Simulation summary

crystal, symmetry, case, functional, remark, result
InAs, -, "Bi(In), using elemental reference phases for the atomic chemical potentials", rev-vdW-DF2 with HSE06 band edges, a lower state may be missing; not checked against measurements, formation energy ΔEf with the Fermi level at the center of the bandgap 1.26 eV; stable charge state q at midgap EF 1 e
ordered Sc0.125Al0.875N, #8, "As(N), atomically ordered alloy, substitution at the 2a Wyckoff site, 4 neighbouring Al atoms, average site–Al distance 1.94 Å", DD-RSH-CAM, an unsure finite-size correction, trap level Et − Ev (+6/+1) 1.12 eV; trap depth Ec − Et (+6/+1) 4.90 eV
amorphous SiO2 with a surface OH concentration of 4.1 per nm², -, "reaction O-H* + SiH3(NMe2) → O-SiH3* + HNMe2 (first ligand exchange), 1.45 nm² simulation cell", ωB97M-V//r2SCAN+rVV10 with a CCSD(T) cluster correction, r2SCAN+rVV10 missed its lab check on barriers; a lower path may exist; one patch of a glass that a learned potential made, "activation barrier relative to the adsorbed state 0.19 eV; transition state energy with respect to the isolated reactants -0.61 eV; energy barrier of the reverse surface reaction, from adsorbed products 0.64 eV; overall energy barrier including desorption (largest rise from any state to a later one) 0.63 eV"
the reaction H2* → 2 H* on Ru(0001) precovered with 1.9 acac per nm², -, "1.59 nm² cell, acac: acetylacetonate", harmonic transition-state theory on r2SCAN+rVV10//rev-vdW-DF2, the same calculation in rev-vdW-DF2 missed its lab check on clean surfaces' barriers; an adsorbed state may be short-lived, log10(kf/s⁻¹) at 200 °C 11.9; log10(kf/s⁻¹) at 300 °C 12.2; log10(kf/s⁻¹) at 400 °C 12.4
the gas-phase ion-pair formation e⁻ + Hf(NMe2)2(OH)2 → Hf(NMe2)2(OH)⁺ + OH⁻ + e⁻, -, -, r2SCAN-D4//ωB97X-D3(BJ), not checked against measurements, thermochemical threshold Eth(0 K) 9.52 eV
tetragonal Hf0.5Zr0.5O2 in P42/nmc with La at 6.25% and Y at 6.25% of the cation sites and O vacancies at 3.12% of the O sites for charge neutrality, -, "zero stress, one Hf14Zr14La2Y2O62 special quasirandom structure (SQS)", r2SCAN+rVV10, -, CN_eff(La) 7.9; average bond length of La 2.425 Å; CN_eff(Hf) 6.5; average bond length of Hf 2.137 Å; CN_eff(Zr) 6.9; average bond length of Zr 2.162 Å
regular Si–O bond near the interface between amorphous InGaZnO4 and amorphous SiO2 on top of it, -, "0.4 Å into the amorphous InGaZnO4 from interface 1, total charge 0, reaction: Si-O + H2 → Si-H + H-O", r2SCAN + harmonic transition-state theory, one path at one site in one model; only H's modes are counted; no tunnelling; not checked against measurements, factor by which the forward reaction is faster with hydrogen than with deuterium at 125 °C 1.9; factor by which the forward reaction is faster with hydrogen than with deuterium at 400 °C 2.0; H/D KIE for the reverse step at 125 °C 3.2; H/D KIE for the reverse step at 400 °C 2.2
"CH3NH2* ⟶ CH2NH2* + H* at the Si-terminated (011) facet of RhSi (MnP structure type, lattice constants b < a < c)", -, -, harmonic transition-state theory on r2SCAN+rVV10//rev-vdW-DF2, the same calculation in rev-vdW-DF2 missed its lab check on barriers, "log10(kf/s⁻¹) at 200 °C -3.0; log10(kf/s⁻¹) at 300 °C -0.4; log10(kf/s⁻¹) at 400 °C 1.5; log10 of the reverse rate constant in s⁻¹ at 300 °C, per site at unit coverages 4.2; log10 γ at 300 °C, γ = reaction probability per gas-surface collision -3.6"
bare RuAl(110), -, "Si atom (bonded to 3 H and N) of intact adsorbed SiH3(NMe2), coverage 1.00 per nm²", RPBE ΔSCF on r2SCAN+rVV10 geometries, "not checked against measurements; at best metastable, as a reacted form is lower", "core-level Si 2p3/2 binding-energy shift (relative to Si bonded to 3 H and N in gaseous SiH3(NMe2), after adding the adsorbate-free surface's work function) -0.87 eV"
CF3CO* → CF3* + CO* on Rh(111) with 4.0 CO/nm² preadsorbed, -, periodic surface cell of 1.01 square nanometres, r2SCAN+rVV10//rev-vdW-DF2, not checked against measurements; the slab's lower magnetic state isn't used, energy of reaction with all species adsorbed separately -0.76 eV
ZrO2 on Si(001) with an interfacial SiO2 layer, -, model's 16 Zr atoms bonded to six O in the amorphous ZrO2 in a stack, PBEsol on HSE06 geometries, atoms' shifts narrowly missed their lab check; one small model of the interface, "mean initial-state Zr 3d binding energy shift relative to the average in the amorphous ZrO2 interior -0.05 eV; minimum Zr 3d binding-energy shift in the initial-state approximation, referenced to the mean line inside the amorphous ZrO2 layer -0.40 eV; maximum initial-state Zr 3d XPS chemical shift, measured from the mean peak position inside the amorphous ZrO2 0.26 eV"
"N2 on Ni-terminated δ-Ni2Si(100), axes b < a < c", -, -, r2SCAN+rVV10//rev-vdW-DF2, the same calculation in rev-vdW-DF2 missed its lab check on binding energies, adsorption free energy in the harmonic approximation at 200 °C and 10 Pa 0.06 eV; adsorption free energy in the harmonic approximation at 300 °C and 10 Pa 0.28 eV; adsorption free energy in the harmonic approximation at 400 °C and 10 Pa 0.49 eV
HfZrO4, Cmmm, Cr on Hf's site, r2SCAN with HSE06 band edges, less sure for a partly filled d or f shell; the host's gap may be too narrow; this method missed its lab check, trap level Et − Ev (+2/+1) 0.76 eV; trap depth Ec − Et (+2/+1) 4.54 eV; trap level Et − Ev (+1/0) 1.13 eV; donor ionization energy (+1/0) 4.17 eV; acceptor ionization energy (0/−1) 1.63 eV; trap depth Ec − Et (0/−1) 3.67 eV
amorphous InGaZnO4, -, "O atom (bonded to 1 In, 2 Ga and 1 Zn; 2.73 Å from the defect) at an O vacancy holding two H (charge 0; as two H on metals; the missing O was bonded to 2 In, 1 Ga and 1 Zn; nearest metals In at 2.1 Å, Zn at 2.2 Å, Ga at 2.3 Å, In at 2.6 Å and Zn at 3.0 Å)", HSE06 on r2SCAN geometries, such values missed their lab check; a learned potential made the glass, ¹⁷O quadrupolar coupling constant C_Q -3.06 MHz
Al2O3 layer on the (0001) surface of Al0.25Ga0.75N, -, Ga atom (bonded to 2 N at 2.00 to 2.01 Å and 1 Al at 2.77 Å; 2.3 Å from the defect's centre; 0.5 Å into the Al0.25Ga0.75N from the interface at the Ga face (0001) of Al0.25Ga0.75N) at an N vacancy (charge +1; 1.5 Å into the Al0.25Ga0.75N from the interface at the Ga face (0001) of Al0.25Ga0.75N) in a stack, r2SCAN ΔSCF on HSE06 geometries, atoms' shifts narrowly missed their lab check; one small model of the interface; the glass has partly ordered; includes a wider rearrangement of the stack; atoms move off their sites, Ga 2p chemical shift relative to the same atom in the absence of the defect -0.27 eV
gas-phase reaction SiH2(NHtBu)2 → Si(NHtBu)2 + H2, -, -, PBE0-D3(BJ), the same calculation in ωB97M-V missed its lab check, "single-step barrier height in enthalpy at 298 K 279.0 kJ mol⁻¹; STS − S_reactants at 298 K and 1 bar, single step 0 J/(mol K)"
pristine Ir(111), -, "S atom (bonded to H and C, and to Ir of the surface) of intact adsorbed MeSH, areal coverage of 0.98 per square nanometer", r2SCAN+rVV10, -, interatomic distance between bonded S and H atoms 1.35 Å; interatomic distance between bonded S and C atoms 1.81 Å; S–Ir bond length to the surface 2.31 Å; Δz above the uppermost heavy atom of the adsorbate-free surface 2.4 Å
a free-standing (110) film of 4 cation layers cut from rutile (P42/mnm) TiO2, -, "2×1 cell, with 4 HF taken up on each face per 38 Å² cell", LDA on r2SCAN+rVV10 geometries, not checked against measurements; some molecules are loosely bound and turn easily; sensitive to the arrangement of H, vacuum-level difference ΔE_vac between the two sides (absolute value) 0.00 eV
substitutional F at the O site in a-InGaZnO with In:Ga:Zn = 1:4:1, -, "O site, originally CN = 3 with r(O–Ga) = 1.82, 1.83 Å and r(O–Zn) = 2.02 Å, EC − EF = 0, w.r.t. ½F2 and ½O2", DFT (r2SCAN), a learned potential made the glass; not checked against measurements; one site in one model, energy required to form the defect in charge state +1 -0.03 eV
the reaction AlH(CH3)2Cl* → AlH(CH3)2* + Cl* on Al-terminated θ-CuAl2(001), -, -, harmonic transition-state theory on rev-vdW-DF2, this method missed its lab check on barriers; an adsorbate has partly split, log10(kf/s⁻¹) at 200 °C 10.1; log10(kf/s⁻¹) at 300 °C 10.5; log10(kf/s⁻¹) at 400 °C 10.8
conversion of [Ni(H2O)6]²⁺ to dissolved [Ni(C6H4O2)(H2O)4] in water with uptake of one C6H4O2²⁻ and loss of 2 H2O, -, "ligand, in any protonation state: catecholate", r2SCAN-D4/SMD//B3LYP-D4 with no outer waters, the same calculation in ωB97M-V/SMD missed its lab check; the method's mean absolute error on like measurements is 8.8 log units; a structure keeps a stray imaginary mode, log10 of the stability constant at 25 °C 26.1
CaPt5, #191, "orientation-averaged, single crystal, diffuse surface scattering (p = 0)", r2SCAN + SOC + a Boltzmann size-effect model, not checked against measurements; its bulk resistivity comes from a calculation that missed its lab check, "ρ_film (5 nm, 295 K) 39.4 μΩ·cm; ρ_film (10 nm, 295 K) 31.8 μΩ·cm; ρ_film (20 nm, 295 K) 28.0 μΩ·cm; ρ_film (50 nm, 295 K) 25.8 μΩ·cm"
gas-phase reaction WOF4(py) → WOF4 + pyridine, -, py: pyridine, CCSD(T)//PBE0-D3(BJ), -, bond dissociation enthalpy at 298 K 119.9 kJ mol⁻¹
conversion of adsorbed CH3CH(CH3)O and adsorbed N2H4 into adsorbed CH3CH(CH3)OH and adsorbed NH2NH on N/Ti-terminated TiN(100), -, -, optB88-vdW//rev-vdW-DF2, not checked against measurements, energy of reaction with all species adsorbed separately 0.62 eV